DFT results

At the r2SCAN level, MgInGaS₄ in P4₁22 shows a bulk modulus B of 80 GPa.